DFT results

At the HSE06 at r²SCAN's lattice level, the complex formed by a S atom occupying an O lattice site and a N atom occupying an O lattice site in alpha-quartz silicon dioxide (defect charge +1, C1 point symmetry) shows a bond length r(N–S) in the defect centre of 1.728 Å.